O vacancy in the vicinity of the a-SiO2/a-La2O3 interface (d = 4.6 Å from interface 2 into a-SiO2, local coordination 2 × Si) was studied in TASK (remark: one site in one model; one charge is only metastable; the defect moves or rebonds away from this site; includes a wider rearrangement of the stack; not converged with the cell's size; an unsure charge correction; the same calculation in HSE06 missed its lab check), where its Fermi level above the amorphous La2O3 VBM at which charge states +2 and +1 have equal formation energy equals 6.27 eV.